DFT results

crystal & space group & case & functional & theoretical band gap [eV] \\
\hline
ordered MoS0.25Se1.75 & Pm & -1.5% biaxial strain in the (001) plane & rev-vdW-DF2 & 0.85 \\